Computed values

| crystal | space group | case | method | remark | result |
|---|---|---|---|---|---|
| AgSrTeF | P4/nmm | - | r²SCAN | without LO-TO splitting | highest zone-center phonon 261 cm⁻¹ |
| IrNbS4 | Pmn21 | at 600 K | r²SCAN+rVV10 | - | frequency below which heat is carried (50%) 59 cm-1; frequency below which heat is carried (90%) 139 cm-1 |
| Pt2YSrAs2 | P63/mmc | - | PBEsol + SOC | - | resistivity rise at 300 K 0.35 % per K; resistivity at 77 K 7.9 μΩ cm; resistivity of 8nm wire along best of three axes at 300 K 40 μΩ cm; current weighted mean free path at 300 K 5.4 nm; Drude lifetime at 300 K 9.2 fs; electronic thermal conductivity by Wiedemann Franz at 300 K 19 W/(m K) |
| WLu2O6 | P2/c | at 600 K | r²SCAN | - | frequency below which heat is carried in 100 nm grains (50%) 59 cm-1; frequency below which heat is carried in 100 nm grains (90%) 234 cm-1 |